Within optB86b-vdW on r²SCAN geometries, Be on Al's site in ScAl (space group Pm-3m) (remark: not checked against measurements) is found to have a solution energy of Be relative to bulk Be and bulk Al of 0.76 eV.
Within RPBE on rescaled r²SCAN geometries, one S atom captured by the N monovacancy in TiAlN2 (space group I4_1/amd) (S next to 3 Al, 3 Ti and 2 N, vacancy formation included, S from H2S releasing H2, removed N referenced to the pure element) (remark: not checked against measurements) is found to have a heat of solution without zero-point correction of 3.55 eV and a solution energy with zero-point vibrational energy (ZPVE) evaluated at the r2SCAN level of 3.50 eV.
Within RPBE on r²SCAN geometries, interstitial Be in CoSi2 (space group Fm-3m) (remark: not checked against measurements) is found to have an E_sol(Be) vs. bulk Be of 0.65 eV.
Within r²SCAN+rVV10 on r²SCAN geometries, one W interstitial in carbon-doped oxide (SiCOH) with one in four bridges being CH2 (charge state 0, averaged over the lowest-energy site in each cell) (remark: not checked against measurements; the glass is a bond-switching model) is found to have a solution energy with bulk tungsten as the reference state of 4.84 eV and a solution energy relative to an isolated W atom of -3.51 eV.
Within optB86b-vdW on r²SCAN geometries, N-site Pd (Pd_N) in Nb4N3 (space group I4/mmm) (energetically preferred site among the inequivalent ones) (remark: not checked against measurements) is found to have a defect formation energy of dissolved Pd, chemical potentials set by bulk Pd and N2 of 6.77 eV.
Within rev-vdW-DF2 on r²SCAN+rVV10 geometries, one NO molecule in non-crystalline SiO2 with 1 mol of OH per 6 mol of Si (simulation cell Si36O75H6) (lowest-energy interstitial site of one cell, centre 3.14 Å from the nearest pristine host atom, shortest contact with the host N···O 2.90 Å) (remark: not checked against measurements; the glass is a bond-switching model; the search can miss sites where the gas takes an electron or reacts) is found to have an E(host + dissolved gas) − E(host) − E(free gas) of -0.31 eV.
Al-site vanadium in Ru2Al3 (space group I4/mmm) (energetically preferred site among the inequivalent ones) was studied in optB86b-vdW on r²SCAN geometries (remark: not checked against measurements), where its solution energy of V relative to bulk V and bulk Al equals 0.47 eV.
an extra Fe atom in hydrogenated amorphous silicon nitride (SiN:H) with 20% H (charge -1, Fermi level at mid-gap, mean over cells' lowest sites) was studied in HSE06 on r²SCAN geometries (remark: not checked against measurements; the glass is a bond-switching model; the glass settled further in some cells; this method may prefer other sites), where its solution energy relative to an isolated Fe atom equals -1.46 eV.
Si-site Hf (Hf_Si) in RuSi (space group Pm-3m) (chemical potentials bounded by the elemental phases or spontaneous vacancy formation, competing compounds not considered) was studied in optB86b-vdW on r²SCAN geometries (remark: not checked against measurements), where its heat of solution of bulk hafnium at the Ru-rich limit equals -0.75 eV and its heat of solution of bulk hafnium at the Si-rich limit equals -0.15 eV.
Within r2SCAN meta-GGA, Rh interstitial in a-La2O3 (charge q = +3, EF − E_VBM = Eg/2, mean of the per-cell minimum-energy sites) (remark: not checked against measurements; a learned potential made the glass; the glass settled further in some cells) is found to have a solution energy with bulk rhodium as the reference state of 2.71 eV and a solution energy relative to an isolated Rh atom of -2.70 eV.
One Kr atom in amorphous La2Si2O7 network (lowest-energy interstitial site of one cell, centre 2.25 Å from the nearest pristine host atom, shortest contact with the host Kr···O 2.88 Å) was studied in r²SCAN on r²SCAN+rVV10 geometries (remark: not checked against measurements; a learned potential made the glass; bonds of the glass change), where its E(host + dissolved gas) − E(host) − E(free gas) equals 0.97 eV.
Cl trapped at a vacancy of Si in TiSi2 (space group Cmcm) (the lowest of the inequivalent Si sites, Cl next to 4 Ti and 8 Si, including the vacancy's formation, Cl taken from HCl with release of H2, removed Si referred to the pure element) was studied in r²SCAN+rVV10 on rescaled r²SCAN geometries (remark: not checked against measurements), where its heat of solution without zero-point correction equals 3.12 eV and its solution energy with zero-point vibrational energy (ZPVE) evaluated at the r2SCAN level equals 3.10 eV.